DFT results

Calculations on a neutral vacancy on the Al sublattice (V_Al) (3-fold site) in ErAl₃C₃ (space group P6₃/mmc, no. 194) (42-atom cell, from the pure elements) with SevenNet-l3i5 (machine-learned potential) yield a formation energy of 4.97 eV.

With HSE, we obtain for a neutral vacancy on the N sublattice (V_N) (site 3 of 4) in ordered Sc₀.₆₂₅In₀.₃₇₅N (space group Pmmm, no. 47) (32-atom cell, from the pure elements) (remark: doubtful: it includes the strain energy of another functional's geometry) a formation energy of 3.07 eV.

Calculations on neutral antisite Sb on the Se sublattice (Sb_Se) (6-fold site) in Sb₂Se (space group P3̄m1, no. 164) (36-atom cell, Sb-rich) with r2SCAN+rVV10 (remark: doubtful: it includes the strain energy of another functional's geometry) yield a formation energy of 0.37 eV.

Calculations on a neutral vacancy on the Se sublattice (V_Se) in Cd₆SSe₂Te₃ (space group P4̄m2, no. 115) (24-atom cell, from the pure elements) with GGA-PBEsol yield a formation energy of 2.40 eV.

With GGA-PBEsol, we obtain for a neutral vacancy on the Ba sublattice (V_Ba) (site 1 of 2) in ordered Ba₀.₇₅Ca₀.₂₅F₂ (space group I4/mmm, no. 139) (24-atom cell, from the pure elements) (remark: doubtful: it relaxed to a cell whose proportions differ from the given one's by over 8%) a formation energy of 13.22 eV.

With HSE, we obtain for a neutral vacancy on the Al sublattice (V_Al) (next to 9 Al, 1 Rh and 1 Ru) in RuRhAl₁₂ (space group Amm2, no. 38) (28-atom cell, from the pure elements) (remark: doubtful: it includes the strain energy of another functional's geometry) a formation energy of 0.62 eV.

With r²SCAN, we obtain for neutral antisite Ba on the La sublattice (Ba_La) in BaLaAgS₃ (space group C2/m, no. 12) (36-atom cell, from the pure elements) a formation energy of 2.26 eV.

With optB88-vdW, we obtain for a neutral vacancy on the Pt sublattice (V_Pt) in SnPtSSe₃ (space group P3m1, no. 156) (24-atom cell, from the pure elements) (remark: doubtful: it includes the strain energy of another functional's geometry) a formation energy of 3.56 eV.

With HSE, we obtain for a neutral vacancy on the La sublattice (V_La) (next to 2 In and 10 La) in La₇In (space group Fm3̄m, no. 225) (32-atom cell, La-rich) (remark: doubtful: it includes the strain energy of another functional's geometry) a formation energy of 1.36 eV.

Calculations on a neutral vacancy on the Al sublattice (V_Al) in WMnFeAl (space group F4̄3m, no. 216) (32-atom cell, from the pure elements) with GGA-PBEsol yield a formation energy of 4.40 eV.

Calculations on a neutral Sn vacancy in PbSnSSe (space group P21/m) (32-atom cell, from the pure elements) with r2SCAN+rVV10 (remark: doubtful: it includes the strain energy of another functional's geometry) yield a formation energy of 1.42 eV.

With r²SCAN, we obtain for a neutral vacancy on the Y sublattice (V_Y) (site 3 of 4) in Y₅Ga₃ (space group C2/m, no. 12) (32-atom cell, Y-rich) a formation energy of 2.99 eV.

With PET-OMat-S (machine-learned potential), we obtain for a neutral vacancy on the Sr sublattice (V_Sr) in SrAl₂Se₂Te₂ (space group Cccm, no. 66) (28-atom cell, from the pure elements) a formation energy of 5.53 eV.

With HSE, we obtain for a neutral vacancy on the Si sublattice (V_Si) (site 3 of 10) in ordered Ge₀.₅Si₆.₅C (space group Cm, no. 8) (32-atom cell, from the pure elements) (remark: doubtful: it includes the strain energy of another functional's geometry) a formation energy of 1.94 eV.

Calculations on a neutral vacancy on the F sublattice (V_F) in Cs₂NaAlF₆ (space group Fm3̄m, no. 225) (40-atom cell, from the pure elements) with HSE (remark: doubtful: it includes the strain energy of another functional's geometry) yield a formation energy of 6.79 eV.

With r²SCAN, we obtain for a neutral Zr vacancy (site 2 of 3) in Zr3CrAl2C2 (space group P3m1) (32-atom cell, from the pure elements) a formation energy of 4.88 eV.

Calculations on a neutral Te vacancy (site 3 of 3) in Sc5SbTe5 (space group P-1) (33-atom cell, from the pure elements) with LDA (remark: doubtful: it includes the strain energy of another functional's geometry) yield a formation energy of 4.05 eV.

With r²SCAN, we obtain for a neutral Sb-on-Ga antisite (next to 3 As and 3 Sb) in In4Ga3As2Sb5 (space group P1) (28-atom cell, from the pure elements) a formation energy of 0.02 eV.

With r2SCAN+SOC, we obtain for a neutral C self-interstitial (Cᵢ) in Ta₅TiC₅Si (space group Cm, no. 8) (36-atom cell, from the pure elements) (remark: doubtful: it includes the strain energy of another functional's geometry) a formation energy of 1.72 eV.

With PET-OMat-S (machine-learned potential), we obtain for neutral antisite Fe on the Mo sublattice (Fe_Mo) in MoFe₄ (space group I4/m, no. 87) (25-atom cell, Mo-rich) a formation energy of -0.24 eV.

Calculations on a neutral vacancy on the La sublattice (V_La) in LaZrTaN₃ (space group P2₁/m, no. 11) (24-atom cell, from the pure elements) with TM (remark: doubtful: it includes the strain energy of another functional's geometry) yield a formation energy of 4.31 eV.

With GGA-PBEsol, we obtain for a neutral vacancy on the Rh sublattice (V_Rh) (site 2 of 2) in Rh₃Pd (space group I4/mmm, no. 139) (32-atom cell, Pd-rich) (remark: doubtful) a formation energy of 1.77 eV.

With GGA-PBEsol, we obtain for a neutral vacancy on the Sn sublattice (V_Sn) in SnGe₅ (space group Pmm2, no. 25) (24-atom cell, Sn-rich) a formation energy of 2.21 eV.

Calculations on a neutral vacancy on the Zr sublattice (V_Zr) (8-fold site) in Zr₁₀Ga₃Sb₃ (space group P6̄2m, no. 189) (32-atom cell, from the pure elements) with LAK (remark: doubtful: it includes the strain energy of another functional's geometry) yield a formation energy of 1.73 eV.